Calculated properties

[Fe(NH$_2$OH)$_2$(H$_2$O)$_4$]³⁺(aq), octahedral, sextet, ligand bound by 2 O on N, protonated at amine N ×2; ligand, in any protonation state: hydroxylamine
functional: B3LYP-D4/C-PCM with 12 explicit outer waters
mean bond length from Fe to the ligand's O on N: 1.959 Å
average Fe–O$_w$ bond distance: 2.091 angstrom
number of solute–H···OH₂ hydrogen bonds to the outer waters: 12
total number of HBs accepted from the outer solvating waters: 3